Task: estimate the r2SCAN meta-GGA result for a (110)-oriented Fe3 Si1 surface in No. 223.
Answer: workfunction 4.53 eV

Task: estimate the r2SCAN meta-GGA result for a (132)-oriented Co1 Fe6 Rh5 surface in No. 71.
Answer: workfunction 4.80 eV